DFT results

- monoclinic CrF7Pb2 [P2_1/c, monoclinic]: r2SCAN+U shortest Cr–F bond length 1.89 Å, shortest Pb–F bond length 2.34 Å
- monoclinic Cu3PdSr3 [C2/m, monoclinic]: DFT-r2SCAN distance between nearest copper atoms 2.39 Å, shortest Pd–Cu bond length 2.55 Å, shortest Sr–Cu bond length 3.08 Å